First-principles data

When the Nb monomer at an A step (square microfacet) on Co(0001) is calculated with r2SCAN+rVV10 (remark: this method missed its lab check on barriers), the E$_a$ for hopping on the upper terrace is 0.212 eV, the barrier to adatom hopping along the ascending step edge, on the lower terrace side is 0.212 eV, the step-edge crossing barrier for a downward hop, referenced to the adatom at the upper edge is 0.964 eV, the additional step-edge barrier for hopping down, taken as descent saddle energy minus terrace saddle energy is 1.174 eV, the E$_{ex}$ for descent of the step (from the upper edge) is 0.255 eV and the Ehrlich–Schwöbel barrier via atomic exchange (saddle-point energy at the step minus that on the terrace) is 0.464 eV.